Simulation summary

compound & space group & case & functional & remark & result \\
\hline
AlGa₂InP₄ & No. 156 & neutral vacancy on the Ga sublattice (site 1 of 2), 32-atom cell & LDA & - & total spin moment ms of the cell 0.900 μB; highest spin magnetic moment among all atomic sites 0.140 μB \\
monoclinic CuBa₂Si₂O₇ & - & neutral Ar interstitial defect, 24-atom cell & PBEsol & doubtful: two programs disagree under PBEsol & total spin moment ms of the cell 2 μB; highest spin magnetic moment among all atomic sites 0.591 μB \\
AgAlS₂ (silver aluminum sulfide) & No. 156 & C dopant on a S site (4-fold site), 1 in 18 & PBEsol & doubtful: the moment doesn't fit the electron count, so bands are partly filled on this k-mesh & total spin moment ms of the cell 1.704 μB; highest spin magnetic moment among all atomic sites 0.495 μB \\
KNa2NiO2 & I4/mmm & Sn substituting for Ni, 1 in 5 & PBEsol & doubtful: two programs disagree under PBEsol & total spin moment ms of the cell 4.963 μB \\
FeAgI₄ & No. 82 & neutral vacancy on the Fe sublattice, 30-atom cell & PBEsol & not the ground state & total spin moment ms of the cell 19 μB; highest spin magnetic moment among all atomic sites 3.448 μB \\
ZnPdF₆ & No. 148 & Ga dopant on a Zn site, 1 in 4 & mBJ & - & total spin moment ms of the cell 1 μB; highest spin magnetic moment among all atomic sites 0.284 μB \\
alpha-bismuth ferrite & - & Co dopant on a Fe site, 1 in 6 & r2SCAN & - & total spin moment ms of the cell 1.004 μB; highest spin magnetic moment among all atomic sites 3.954 μB \\
chalcopyrite MgSiAs2 & I-42d & Cr substituting for Si, 1 in 16 & r²SCAN+rVV10 & - & total spin moment ms of the cell 2 μB; highest spin magnetic moment among all atomic sites 2.496 μB \\
AlCa₂GeP & No. 11 & neutral vacancy on the Al sublattice, 30-atom cell & HSE06 & doubtful & total spin moment ms of the cell 0.500 μB; highest spin magnetic moment among all atomic sites 0.182 μB \\
SrHOI & No. 186 & Te dopant on an I site, 1 in 8 & mBEEF & - & total spin moment ms of the cell 1 μB; highest spin magnetic moment among all atomic sites 0.445 μB \\
RhBr₃ (rhodium(III) bromide) & - & Te dopant on a Br site in a sheet, 1 in 24 & r²SCAN+D3(BJ)-ATM & - & total spin moment ms of the cell 1 μB; highest spin magnetic moment among all atomic sites 0.406 μB \\
Rb2ZrBr6 & I4/m & Ba substituting for Rb, 1 in 8 & r2SCAN & - & total spin moment ms of the cell 1 μB; highest spin magnetic moment among all atomic sites 0.180 μB \\
Cd₃LiCsO₄ & No. 8 & neutral vacancy on the Cd sublattice (site 1 of 3), 27-atom cell & MVS & - & total spin moment ms of the cell 2 μB; highest spin magnetic moment among all atomic sites 0.691 μB \\
zinc-blende aluminum arsenide & - & Sn dopant on an Al site, 12.5% Sn & PBEsol & doubtful & total spin moment ms of the cell 0.213 μB; highest spin magnetic moment among all atomic sites 0.004 μB \\
TaLiNa₂S₄ & No. 111 & Mo dopant on a Ta site, 1 in 4 & AM05 & - & total spin moment ms of the cell 1 μB; highest spin magnetic moment among all atomic sites 0.633 μB \\
AcMnOTe2 & C2/m & neutral Ar interstitial, 30-atom cell & HSE06 & not the ground state & total spin moment ms of the cell 25.84 μB; highest spin magnetic moment among all atomic sites 4.444 μB \\
VMg₂O₃ & No. 12 & neutral antisite Mg on the vanadium sublattice, 48-atom cell & PBEsol+U & - & total spin moment ms of the cell 3 μB; highest spin magnetic moment among all atomic sites 2.568 μB \\
K2TiWN4 & I-4 & neutral K vacancy (site 1 of 2), 40-atom cell & r2SCAN & doubtful: the moment doesn't fit the electron count, so bands are partly filled on this k-mesh & total spin moment ms of the cell 0.850 μB; highest spin magnetic moment among all atomic sites 0.055 μB \\
In₂AgMnTe₄ & No. 121 & Fe dopant on a Mn site, 1 in 4 & HSE06 & - & total spin moment ms of the cell 15.75 μB; highest spin magnetic moment among all atomic sites 4.561 μB \\
La3NiInSbS6 & P1 & middle pair & r2SCAN & not the ground state & total spin moment ms of the cell 4 μB; highest spin magnetic moment among all atomic sites 1.355 μB \\
NiRe₂O₈ (nickel perrhenate) & No. 164 & Tc dopant on a Re site, 1 in 6 & r²SCAN+rVV10 & - & total spin moment ms of the cell 6 μB; highest spin magnetic moment among all atomic sites 1.701 μB \\
1T-vanadium disulfide & - & F dopant on a S site, 12.5% F & HSE06+D3(BJ) & - & total spin moment ms of the cell 5 μB; highest spin magnetic moment among all atomic sites 1.425 μB \\
MnSe (manganese selenide) & No. 119 & Cu dopant on a Mn site, 1 in 16 & mBEEF & - & total spin moment ms of the cell 4 μB; highest spin magnetic moment among all atomic sites 4.392 μB \\
rock-salt neptunium monophosphide & - & Se dopant on a P site, 25% Se & HSE06 & - & total spin moment ms of the cell 14.93 μB; highest spin magnetic moment among all atomic sites 3.308 μB \\
Ba₆S₅Te & No. 12 & Bi dopant on a Te site, 1 in 4 & PBEsol & - & total spin moment ms of the cell 1 μB; highest spin magnetic moment among all atomic sites 0.508 μB \\
SnHf₃O₈ & No. 12 & neutral vacancy on the Hf sublattice (site 1 of 2), 36-atom cell & optB88-vdW & - & total spin moment ms of the cell 3.998 μB; highest spin magnetic moment among all atomic sites 0.619 μB \\
SiO₂ (silica) & No. 148 & Ga dopant on a Si site, 8.33% Ga & TASK & - & total spin moment ms of the cell 1 μB; highest spin magnetic moment among all atomic sites 0.429 μB \\
In₂ScNaCl₆ & No. 146 & neutral In self-interstitial, 30-atom cell & r2SCAN & - & total spin moment ms of the cell 1 μB; highest spin magnetic moment among all atomic sites 0.146 μB \\
BiTaO4 & P-1 & Zr substituting for Ta (site 2 of 2), 1 in 4 & SOGGA11 & doubtful: the moment doesn't fit the electron count, so bands are partly filled on this k-mesh & total spin moment ms of the cell 0.848 μB; highest spin magnetic moment among all atomic sites 0.158 μB \\
wolframite-type gallium tantalate & - & Fe dopant on a Ga site, 1 in 4 & PBEsol & - & total spin moment ms of the cell 5 μB; highest spin magnetic moment among all atomic sites 3.861 μB \\
ZrTl₂Br₆ & No. 12 & Pb dopant on a Tl site, 1 in 8 & MS1 & - & total spin moment ms of the cell 0.999 μB; highest spin magnetic moment among all atomic sites 0.588 μB \\
TlCoF6 & R-3 & Sc substituting for Co, 1 in 4 & HSE06 & - & total spin moment ms of the cell 12 μB; highest spin magnetic moment among all atomic sites 3.314 μB \\